Computed values

Compound, Symmetry, System, experiment, Functional, Remark, Result
MnNi2Cu, I-4m2, -, -, r2SCAN + spin-orbit coupling, -, MAE per unit volume -1.29 MJ/m³; magnetocrystalline energy -0.25 meV per magnetic atom
WNiP2, P63/mmc, electrons, -, r2SCAN + spin-orbit coupling, "The undoped crystal's own electrons and holes change the coefficient by 10 μV/K or more up to 10²¹ per cm³ at 300 K, up to 10²¹ at 600 K and up to 10²¹ at 900 K, and the second set's often at heavier doping and lower temperature too. Those values hang on the overlap, and on giving electrons and holes the same relaxation time. r2SCAN can close a real gap. HSE06 gives these bands no gap", thermopower S with 1e+20 carriers/cm³ at 300 K -2 μV K⁻¹; thermopower S with 1e+21 carriers/cm³ at 300 K -1 μV K⁻¹
Ti2ZrPb3O9, Pmm2, "substitutional niobium on the titanium site, at the chemical potential limit most favorable to the defect", -, r2SCAN with HSE06 band edges, further charges may be stable, formation energy with the Fermi level at midgap -0.20 eV
VNaO2F2, P2_1, -, -, DFT (r2SCAN), -, "Na rms displacement from equilibrium along a, ⟨u_a²⟩^(1/2), at 298 K 0.131 Å; b-axis RMS displacement of Na at 298 K 0.110 Å; u_rms of Na along c at 298 K 0.123 Å; V rms displacement from equilibrium along a, ⟨u_a²⟩^(1/2), at 298 K 0.088 Å; b-axis RMS displacement of V at 298 K 0.075 Å; u_rms of V along c at 298 K 0.094 Å"
MnPbKBr6, P-31c, -, -, r2SCAN+U+rVV10 shifted to the HSE06 gap, -, direct-transition absorption onset at α = 10 × 10⁴ cm⁻¹ 2.67 eV
B1 BaO, -, "substitutional fluorine on the oxygen site, at the chemical potential limit most favorable to the defect", -, r2SCAN with HSE06 band edges, further charges may be stable, formation energy at the VBM for charge state 0 0.23 eV
AuAgLa2, Pmc2_1, -, -, DFT (r2SCAN), -, electric field gradient Vzz at Au -18.6 ×10²¹ V/m²; η of the EFG at Au 0.57; magnitude of CQ(Au) 247 MHz; highest nuclear quadrupole resonance frequency of gold 130 MHz
Mn2AsTe2, R-3m, -, -, r2SCAN + spin-orbit coupling, -, mL(Mn) with spins along the c direction 0.038 Bohr magnetons; mL(Te) with spins along the c direction 0.044 Bohr magnetons; manganese orbital moment m_orb for S ∥ a 0.039 Bohr magnetons; tellurium orbital moment m_orb for S ∥ a 0.041 Bohr magnetons
BiTaO4, Pnna, -, -, DFT (r2SCAN), -, electron polaron mass 2.0 m_0; hole polaron effective mass 10 m_0
NiIr2Pd, R-3m, -, -, DFT (r2SCAN), -, electric field gradient Vzz at Ni 0.20 ×10²¹ V/m²; magnitude of CQ(Ni) 0.772 MHz; highest nuclear quadrupole resonance frequency of nickel 0.386 MHz; electric field gradient Vzz at Ir 5.42 ×10²¹ V/m²; η of the EFG at Ir 0.00
Co3Ti2Mg, P4/mmm, -, -, r2SCAN + spin-orbit coupling, -, MAE per unit volume -0.31 MJ/m³; magnetocrystalline energy -0.053 meV per magnetic atom
Fe4MnTa5, P4/mmm, -, -, r2SCAN + spin-orbit coupling, -, mL(Mn) with spins along the c direction -0.009 Bohr magnetons; m_orb(Mn) for M ∥ [110] -0.007 Bohr magnetons
scheelite NbLaO4, -, substitutional chlorine on the oxygen site, -, r2SCAN with HSE06 band edges, further charges may be stable, classical barrier for nonradiative hole capture in charge state 0 2.71 eV
ZnBeGe2As4, I-4, substitutional oxygen on the arsenic site, -, hybrid DFT (HSE06), -, trap level Et − Ev (0/−) 0.43 eV; trap depth Ec − Et (0/−) 0.87 eV
amorphous Sb18Se82, -, -, -, DFT (r2SCAN), -, static dielectric constant ε0 12.089
PuURb2Se4, P2/m, -, -, r2SCAN+rVV10, -, ⟨V_Bader⟩(Rb) 28.6 Å^3; ⟨V_Bader⟩(U) 22.7 Å^3; ⟨V_Bader⟩(Pu) 22.4 Å^3; ⟨V_Bader⟩(Se) 38.1 Å^3
IrV2B2, Pnnm, 193Ir Mössbauer spectroscopy, -, DFT (r2SCAN), -, Mössbauer quadrupole splitting of iridium 2.99 mm/s; electric field gradient Vzz at Ir 19.4 ×10²¹ V/m²; η of the EFG at Ir 0.09
chalcostibite CuSbS2, -, r2SCAN+rVV10 optimized structure, band gap = 1.5 eV (approximate), "G0W0 and the Wannier-Mott model, for the lowest exciton, which may be dark or indirect", with the binding by the Wannier–Mott model, computed Eg^opt 1.57 eV
ZnPtSc2, P4/mmm, -, -, DFT (r2SCAN), -, electric field gradient Vzz at Pt 13.6 ×10²¹ V/m²; η of the EFG at Pt 0.00
alpha-PbO2-type SnO2, Pbcn, "substitutional niobium on the tin site, at the chemical potential limit most favorable to the defect", -, r2SCAN with HSE06 band edges, further charges may be stable, formation energy with the Fermi level at midgap -1.60 eV
In0.1875Al0.8125N/In0.125Ga0.875N on GaN(0001), -, -, -, HSE06 + spin-orbit coupling, this method failed a lab check: barrier for holes, VBO (first layer relative to the second layer) -0.521 eV
GaPtRhHf, I-4m2, -, -, DFT (r2SCAN), -, electric field gradient Vzz at Hf -7.04 ×10²¹ V/m²; magnitude of CQ(Hf) 573 MHz; highest nuclear quadrupole resonance frequency of hafnium 123 MHz
AuAg2MgY4, R-3m, 197Au Mössbauer spectroscopy, -, DFT (r2SCAN), -, Mössbauer quadrupole splitting of gold 1.01 mm/s; electric field gradient Vzz at Au 9.51 ×10²¹ V/m²; η of the EFG at Au 0.00
Ni2PrB2C, I4/mmm, -, -, DFT (r2SCAN), -, lowest plasmon energy 13.94 eV; width of the photon-energy range with hyperbolic dispersion 0.18 eV
AlMn3Ti4, P4/mmm, -, -, DFT (r2SCAN), -, width of the magnon spectrum 585 meV; spin-wave stiffness coefficient 1300 meV Å²; exchange stiffness coefficient 7.3 pJ/m
Nb2BaO6, Pbam, "substitutional chlorine on the oxygen site, lattice site 4h, frac. coords 0.2 0.54 0.5, in the growth limit where the defect forms most readily", -, r2SCAN with HSE06 band edges, further charges may be stable, formation energy at the VBM for charge state +1 -1.50 eV; formation energy at the VBM for charge state 0 2.15 eV
Sc2CaO4, Cmcm, "native calcium interstitial, at the chemical potential limit most favorable to the defect", -, r2SCAN with HSE06 band edges, further charges may be stable, formation energy with the Fermi level at midgap 0.75 eV
FeCs2Te2, Ibam, -, -, r2SCAN+rVV10, -, E_above_hull 40 meV atom⁻¹
BiAu2Cu2, P4/mbm, 197Au Mössbauer spectroscopy, -, DFT (r2SCAN), -, Mössbauer quadrupole splitting of gold 1.43 mm/s; electric field gradient Vzz at Au 13.5 ×10²¹ V/m²; η of the EFG at Au 0.01
Ti3MnO8, P6_3mc, -, -, r2SCAN + spin-orbit coupling, -, mL(Mn) with spins along the c direction -0.013 Bohr magnetons; manganese orbital moment m_orb for S ∥ a -0.014 Bohr magnetons
Zr(C2O4)(OH)2, C2/c, calculated at 300 K, -, DFT (r2SCAN), -, median relaxation time of heat-carrying phonons along the lowest-κ direction 10 ps
"AlxGa1−xN (x = 0.125)/InxAl1−xN (x = 0.25) interface, (0001) orientation, at the in-plane lattice constant of GaN", -, -, -, HSE06 + spin-orbit coupling, this method failed a lab check: barrier for holes, VBO (first layer relative to the second layer) 0.205 eV